Simulation summary

[SCAN] TiBiS2 [P-6m2], +3.6% shear deformation between [11-20] and [0001] (remark: doubtful): average vF = 7.280 10⁵ m/s
[PBEsol] RuPd2NiGe2 [P-4m2]: bulk modulus B = 187 GPa
[PBEsol] Cs2SnSe3 [Cmcm]: formation energy = -0.88 eV atom⁻¹
[PBEsol] MoIr3 [P63/mmc], +1.5% biaxial strain in the (0001) plane, other dimensions held: lowest ω_opt(Γ) (< 0 if imaginary) = 96.64 1/cm